Calculations on orthorhombic YZrZn intermetallic (Cmcm) with r2SCAN yield a unscreened plasma energy of free electrons of 3.43 eV, a least unscreened plasma energy over polarisations of 2.93 eV, a lowest plasmon of 14.07 eV, a sunlight absorbed by an opaque piece of 43 %, a daylight through a 10 nm film of 21 % and a width of hyperbolic range of 0.00 eV.
With r2SCAN, we obtain for orthorhombic manganese aluminum silicide (Mn2AlSi) (Pmmm) a states at the Fermi level per eV per atom of its element (Mn 3d) of 0.55, a states at the Fermi level per eV per atom of its element (Al 3p) of 0.11 and a states at the Fermi level per eV per atom of its element (Si 3p) of 0.094.
With r2SCAN+U, we obtain for CrF2 (P21/c) a gap slope with pressure of -54.9 meV/GPa, a theoretical gap slope with log volume of 3.52 eV, a theoretical least direct gap slope with log volume of 3.61 eV, a log moment slope with log volume of 0.03 and a hydrostatic bulk modulus of 64.2 GPa.
Calculations on stannite-type copper zinc germanium sulfide with r2SCAN yield a distance to the next valence band of 0.00 eV.
With HSE06, we obtain for Tl3CdMn2F9 (P-3m1) a sizes of the largest moments within atomic spheres (Mn) of 4.26 μB.
Calculations on tetragonal MgHf4Co5 intermetallic (P4/mmm) with r2SCAN (remark: metallic, and in good metals electrons carry most of the heat) yield a bulk over shear modulus of 1.60, a longitudinal sound speed of 4.66 km/s, a transverse sound speed of 2.72 km/s, a mean sound speed of 3.02 km/s, a Debye temperature of 360 K and a minimum lattice thermal conductivity of 0.90 W/(m K).
Calculations on orthorhombic BaZnOSe (Cmcm) with r2SCAN yield an energy above hull of 25 meV/atom, a cohesive energy of 4.21 eV/atom and a density of 5.91 g/cm³.
Calculations on triclinic tungsten molybdenum oxide (W4MoO12) (P1) with r2SCAN+U yield a mean Bader basin volume (W) of 10.2 Å³, a mean Bader basin volume (Mo) of 10.6 Å³ and a mean Bader basin volume (O) of 13.2 Å³.